Simulation summary

crystal & space group & case & functional & remark & result \\
\hline
Fe2Co5 & C2/m & - & r2SCAN & - & net spin moment 2.18 μ_B/atom \\
tetragonal Hf2MoGe2 & P4/mbm, no. 127 & - & r2SCAN & - & shear elastic modulus 95 GPa; Young modulus 241 GPa \\
hexagonal KCuTe & P63/mmc, no. 194 & - & r²SCAN+rVV10 & - & κL along a at 300 K (BTE, r2SCAN) 3.98 W/(m K); r2SCAN lattice thermal conductivity κL in the b direction at 300 K from the phonon Boltzmann equation 3.98 W/(m K); lattice contribution to the c-axis thermal conductivity at 300 K from Boltzmann transport theory at the r2SCAN level 1.28 W/(m K); cutoff MFP giving half of the total lattice thermal conductivity at 300 K by the BTE with the r2SCAN meta-GGA 23.9 nm; direction-averaged phonon thermal conductivity of the isotopically pure crystal at 300 K from the Boltzmann transport equation with r2SCAN 3.12 W/(m K); fractional four-phonon contribution to the inverse lifetime of heat-carrying phonons at 300 K from Boltzmann transport theory at the r2SCAN level 12.6 % \\
Mn2VAl & Fm-3m & - & r2SCAN & - & calculated bandgap energy 0.00 eV \\
triclinic CaNiP2O7 & P-1, no. 2 & - & Boltzmann equation in r²SCAN+U & - & coherence fraction κC/κL at 300 K (r2SCAN+U, BTE) 24.56 %; mean fractional phonon linewidth ⟨Γ/ω⟩ at T = 300 K from r²SCAN+U 3.2 % \\
CrVO4-type gallium phosphate & Cmcm, no. 63 & - & r²SCAN+U & - & shear elastic modulus 82.9 GPa; Young modulus 203 GPa \\
monoclinic Ga5As3S3(110) slab & Cm, no. 8 & - & r²SCAN+rVV10 & may be polar & surface energy 0.87 J/m² \\
Bi2OSe2 & P4/nmm & - & Boltzmann equation in r²SCAN+rVV10 & - & proportion of κL due to wave-like phonon tunnelling at 300 K (Boltzmann equation, r2SCAN) 10.44 %; r2SCAN BTE mode-averaged phonon linewidth normalized by frequency at 300 K 5.68 %; orientation-averaged phonon thermal conductivity at 300 K from r²SCAN Boltzmann transport calculations 1.84 W/(m K) \\
hexagonal Hf3N & P6322, no. 182 & - & r²SCAN+rVV10 & - & largest principal plasma frequency 2.89 eV \\
rhombohedral Ca3NiMnO6(11-20) slab & R-3c, no. 167 & - & r2SCAN & - & ionization potential (IP) 3.38 eV \\
orthorhombic ZnSiAsP & I212121, no. 24 & start: r²SCAN & G₀W₀@r²SCAN & - & min. Eg^dir (G0W0, r2SCAN start) 2.02 eV; minimum direct gap minus fundamental gap from G0W0 on top of r2SCAN 0.06 eV \\
orthorhombic KAlSb4 & Pnma, no. 62 & - & HSE06 & - & net spin moment 0.00 μ_B/atom \\